[r2SCAN, for one domain at 0 K] beta-Li3PO4 (Pmn21): magnitude of d_33 along [001] = 6.1 pC/N
[HSE06] Zn2InPN4 (Pmn2_1): calculated smallest direct band-gap energy E_g,dir = 2.88 eV
[r2SCAN] Sc5Si6 (Cmmm): crystallographic density D_x = 3.34 g/cm3, E_hull (compound itself excluded from the hull) = 29 meV atom⁻¹, cohesion energy = 5.13 eV/atom, DOS at the Fermi level = 0.37 per eV per atom
[r2SCAN] SrPdPb (Pnma): net magnetic moment μ = 0.00 μB/atom
[HSE06] Cd3BeTe4 (P-43m): calculated band-gap energy = 2.09 eV
[PBEsol] TiV2C (Cmcm): bulk modulus B_0 = 230 GPa
[r2SCAN] YMo2Co10 (Immm): largest local moment = 1.97 Bohr magnetons, μ_0M_s = 1.11 T, Fermi-level spin polarization magnitude = 28 %, energy of the lowest non-ferromagnetic order relative to the ferromagnetic state = 87 meV per magnetic atom [experiment: YMo2Co10 (ThMn12 type, I4/mmm): saturation moment per atom 1 μB (average per 3d transition metal atom)]
[anisotropic Eliashberg theory in r2SCAN] Nb4N5 (I4/m): r2SCAN superconducting critical temperature from the anisotropic Eliashberg equations with any spin–orbit coupling (SOC) correction applied = 16.7 K
[HSE06] Ag5Au3S4 (P1): calculated smallest direct band-gap energy E_g,dir = 1.91 eV
[Boltzmann equation in the hybrid HSE06] CuHg2GaS4 (I-42m), temperature: 300: average lattice thermal conductivity at room temperature (HSE06) = 1.56 W/m·K, smallest principal value of the HSE06 BTE lattice thermal conductivity tensor at room temperature = 1.18 W/m·K, HSE06 Boltzmann-transport lattice thermal conductivity anisotropy (highest/lowest direction) at room temperature = 1.48, average phonon broadening relative to mode frequency at room temperature from the BTE with the HSE06 hybrid functional = 4.49 %, off-diagonal fraction κ_OD/κ_L at room temperature from phonon Boltzmann transport at the HSE06 level = 8.65 %
[strained cells' levels (r2SCAN, without spin-orbit coupling)] magnesium tetraboride (MgB4) (Pnma): deformation potential constant for holes = 1.7 eV
[r2SCAN] CuAlTeSe (Cc): crystallographic density D_x = 5.06 g/cm3, E_hull (compound itself excluded from the hull) = 16 meV atom⁻¹, cohesion energy = 3.64 eV/atom
[AMSET without the carriers' screening of phonons (r2SCAN's bands fitted to HSE06's, with spin-orbit coupling)] CuSe3Br (Pmna): polar optical phonon (POP) fraction of intrinsic hole scattering at 900 K = 94 %, p-type power factor anisotropy at 900 K (AMSET, best-axis peak over worst-axis value at the same doping) = 8.0, doping-optimised p-type AMSET power factor along the most favourable axis at 900 K = 11.3 μW/(cm K²), AMSET electrical conductivity at 900 K for a hole concentration of 10¹⁹ cm⁻³ = 5 S/cm, AMSET carrier mobility at a p-type doping level of 10¹⁹ cm⁻³ and T = 900 K = 3 cm² V⁻¹ s⁻¹
[r2SCANh, of the electrons alone, at long wavelengths] BiZrO4 (P-1): Δn = 0.090, optical refractive index = 2.291
[phonons alone in r2SCAN, at 300 K] Zr5O2 (C2/m): electron mean free path λ at room temperature (r2SCAN) = 4.4 nm
[r2SCAN] Sc3PdCu8 (R-3m), spin-orbit: if heavy: r2SCAN electron-phonon resistivity at room temperature in the lowest-resistivity direction, including any SOC correction = 21.53 uOhm cm, r2SCAN electrical resistivity anisotropy ratio (max/min, including any SOC correction) = 1.61, ρ_ph(77 K) from Ziman's formula (r2SCAN, with any SOC correction) = 4.95 uOhm cm, temperature coefficient of the phonon-limited resistivity at room temperature = 0.356 % per K, r2SCAN Drude scattering time τ of electrons at room temperature, including any SOC correction = 9.8 fs, plasma frequency (r2SCAN, with any SOC correction) = 4.17 eV
[r2SCAN, with independent particles] Mn2Pd4GaSb (R-3m): Im(ñ) of the film at 193 nm = 1.72, n_film(193 nm) = 1.71, absorber thickness for OD = 3 at λ = 193 nm = 63 nm
[HSE06] Hg3SeS2 (C2): calculated band-gap energy = 2.39 eV
[HSE06] SmMoO4Cl (C2/m): average volume per atom = 18.2 Å^3/atom
[HSE06] beta-cadmium oxalate: calculated smallest direct band-gap energy E_g,dir = 5.21 eV, bandgap calculated with spin–orbit coupling (SOC) = 5.13 eV
[HSE06] stannite Cu2ZnSiTe4: calculated smallest direct band-gap energy E_g,dir = 1.16 eV, bandgap calculated with spin–orbit coupling (SOC) = 0.81 eV [experiment: band gap 1.47 eV (stannite, 300 K, direct), band gap 1.47 eV (tetragonal)]
[r2SCAN] TiMo2B2 (P4/mbm): crystallographic density D_x = 7.72 g/cm3, E_hull (compound itself excluded from the hull) = 5 meV atom⁻¹, cohesion energy = 6.35 eV/atom, DOS at the Fermi level = 0.21 per eV per atom
[r2SCAN+rVV10] ZnZrCl6 (P-31c): electron DOS mass = 3.69 m0, density of states effective mass of holes m_dh = 13.89 m0, minimum energy separation to the next conduction band for states near the CBM = 0.00 eV, smallest principal value of the conduction-band effective mass tensor = 2.81 m0, maximum directional electron effective mass = 12.04 m0, splitting between the spin-up and spin-down conduction band minima = 0.00 eV
[the Bethe-Salpeter equation for an X-ray absorption spectrum (on r2SCAN's bands)] Ag2In2GeS6 (Cc): X-ray absorption cross section at the first maximum of the sulfur K edge from the Bethe–Salpeter equation = 0.27 Mb